DFT results

We ran r2SCAN meta-GGA on Lu4Hf3O12 (P-1) and found that its shear modulus is 87 GPa and its E-modulus is 224 GPa.
When AlP15Pd48 (Cm) is calculated with r2SCAN meta-GGA, the shear modulus is 33 GPa and the E-modulus is 92 GPa.
We ran r2SCAN+rVV10 on Cd2InNi (P6_3/mmc) and found that its shear modulus is 35 GPa and its E-modulus is 92 GPa.
When HfN3Ti2 (C2/m) is calculated with r2SCAN meta-GGA, the shear modulus is 178 GPa and the E-modulus is 438 GPa.
When C4KLaN8Si (P2_12_12) is calculated with r2SCAN+rVV10, the shear modulus is 19 GPa and the E-modulus is 50 GPa.
We ran r2SCAN meta-GGA on CuGa5Rh6 (Cmmm) and found that its shear modulus is 89 GPa and its E-modulus is 234 GPa.
When O12ScY7 (C2/c) is calculated with r2SCAN+rVV10, the shear modulus is 67 GPa and the E-modulus is 176 GPa.
We ran r2SCAN meta-GGA on RhSbTm (Pnma) and found that its shear modulus is 42 GPa and its E-modulus is 113 GPa.
When B7ReY3 (Cmcm) is calculated with r2SCAN meta-GGA, the shear modulus is 147 GPa and the E-modulus is 345 GPa.
When Cl3La3Si (I4_132) is calculated with r2SCAN meta-GGA, the shear modulus is 18 GPa and the E-modulus is 46 GPa.
When Bi4CdSe7 (P-3m1) is calculated with r2SCAN+rVV10, the shear modulus is 21 GPa and the E-modulus is 52 GPa.
We ran r2SCAN meta-GGA on AgSb3Sn2 (Cc) and found that its shear modulus is 18 GPa and its E-modulus is 48 GPa.
We ran r2SCAN meta-GGA on Fe2Mn5 (C2/m) and found that its shear modulus is 57 GPa and its E-modulus is 141 GPa.
We ran r2SCAN meta-GGA on LiNb15N16 (Fmm2) and found that its shear modulus is 193 GPa and its E-modulus is 481 GPa.
When Ga2Mn2S5 (P-3m1) is calculated with r2SCAN+U+rVV10, the shear modulus is 26 GPa and the E-modulus is 65 GPa.
We ran r2SCAN meta-GGA on La5In2 (C2/c) and found that its shear modulus is 13 GPa and its E-modulus is 36 GPa.